Computed values

At the PBE0-D3(BJ) level, the gas-phase reaction ZrF4(NHMe2) → ZrF4 + HNMe2 shows a Zr-N distance to the leaving ligand in the reactant of 2.442 Å, a total Wiberg-Mayer bond order to the leaving ligand of 0.28, a relaxed force constant of the bond that breaks of 84 N/m, a Bader charge on the leaving ligand in the reactant of 0.10 e and an electronic dissociation energy to unrelaxed fragments of 136 kJ/mol.